Computed values

crystal  symmetry  case  method  energy of substitution [eV]
TiMo2TaSi4  Pmm2  W substituting for Mo (next to 2 Mo, 6 Si and 4 Ta), 1 in 8  DFT-r2SCAN  0.41